Computed values

At the transition-state theory on optB88-vdW//r²SCAN+rVV10 (no better than guessing on published processes) level, the initial uptake of bis(cyclopentadienyl)dihydridomolybdenum after the inhibitor aniline (100 Pa; a layer with a one-molecule gap in each cell wherever it stays) on bare TiN(100) surface versus an amorphous SiO<sub>2</sub> surface with 4.1 OH per nm² (precursor pressure at the surface 10 Pa) (remark: r2SCAN+rVV10 missed its lab check on sticking probabilities; first steps on ideal surfaces, not a film's selectivity; one patch of a glass that a learned potential made; the slab has a lower form; this approach missed its lab check on selectivity; uptake on SiO2 may be too high; uptake on TiN(100) is rough) shows a log₁₀ of the uptake-rate ratio of TiN(100) to SiO<sub>2</sub> at 350 °C of -24.8.